Calculated properties

compound	space group	case	method	remark	result	experimental value
Ga2SeS	-	sheet	PBEsol	doubtful	ionization potential 6.15 eV	-
tetragonal Ge2ZrTiO6	I4mm	-	MACE-MPA-0 (machine-learned potential)	-	highest zone-centre vibration of the computed cell 845.0 cm⁻¹	-
Ba2TiSnO6	Amm2	neutral O vacancy (next to 1 Ti), 30-atom cell	PBE	-	largest spin moment on one atom 0.000 μB	-
monoclinic Nb4As3P	C2	C_{As} (site 2 of 2), 1 in 12	PBE	doubtful	substitution energy 1.97 eV	-
magnesium oxide (MgO)	-	(001) film, about 10 Å thick, with Ni for the outermost Mg	WC	-	computed band gap 0.00 eV	-
rhombohedral IGZO (InGaZnO4)	R3m	(11-20) slab, 8.4 Å film	r2SCAN	doubtful: the cell's symmetry or starting geometry may have kept it from a lower structure	electron affinity 4.33 eV	-
VO2	-	(100) film, about 11 Å thick, with S for the outermost O	PBEsol	-	work function 5.81 eV	-
monoclinic GaIn2AlN4	Cm	-	PBE	-	hole mass (harmonic mean over directions) 0.263 m_e; highest zone-centre vibration of the computed cell 664.8 cm⁻¹; energy of mixing from In3GaN4 and Al3GaN4 in the Cm structure 39.87 meV/atom	-
SnO	Pmn21	sheet, 1 layer	optB88-vdW	-	cleavage energy 0.40 J/m2	-
H2CuSO5	P-1	sheet, 1 layer	PBE+D3(BJ)	-	cleavage energy 0.70 J/m2	-
monoclinic TiZrHf2O8	Pm	Li_{i}^{0}, 24-atom cell, from the pure elements	PBE	doubtful	formation energy -0.68 eV	-
trigonal MoSeTe	P-3m1	sheet, 3 layers	PBE+SOC	doubtful	ionization potential 4.21 eV	-
rhombohedral molybdenum disulphide	-	-	vdW-DF-cx	doubtful: it includes the strain energy of another functional's geometry	formation energy -1.07 eV/atom	MoS2 (molybdenite, C7, P63/mmc): formation enthalpy -276.1 kJ/mol (298.15 K)
trigonal In3P2As (11-20) surface	P3m1	8.5 Å film	r2SCAN+D3(BJ)	doubtful: it includes the strain energy of another functional's geometry	surface energy 0.77 J/m2	-
trigonal magnesium phosphide (Mg3P2)	P-3m1	(11-20) slab, 6.2 Å film	r2SCAN	-	electron affinity 3.65 eV	-
alpha-magnesium sulfate	-	-	r2SCAN+D4	-	computed band gap 6.60 eV	-
InAlN2	-	(11-20) film, about 8 Å thick (on the ordered crystal's own axes), with Ga for the outermost In	PBEsol	-	mean distance to the nearest neighbour 1.902 Å; height between the outermost atoms 6.761 Å; distance from a replaced site to the nearest atom of the rest of the film 1.845 Å	-
orthorhombic TiZrSi2	Pmn21	-	PET-MAD-S 1.6 (machine-learned potential)	-	bulk modulus 132 GPa	-
tetragonal NbTiO4 (100) surface	I-4m2	3.9 Å film	PBEsol	-	surface energy 0.60 J/m2	-
orthorhombic Al2GaPAs2	Imm2	V_{Ga}^{0}, 30-atom cell	PBE+D3(BJ)	doubtful: the moment doesn't fit the electron count, so bands are partly filled on this k-mesh	net spin moment of the cell 1.365 μB; largest spin moment on one atom 0.153 μB	-
tetragonal TiZrLi4Si2O10	P4mm	-	rigid-ion Morse (force field)	doubtful: it relaxed to a cell whose proportions differ from the given one's by over 8%	bulk modulus 170 GPa	-
YTaO4	I-4m2	(100) surface, 8.0 Å film	PBE	-	electron affinity 2.98 eV	-
cubic Si7Ge	P-43m	-	LDA	-	volume 19.8 Å³/atom	-
trigonal LiBSe2 (11-20) surface	P3m1	5.3 Å film	LDA	-	electron affinity 4.25 eV	-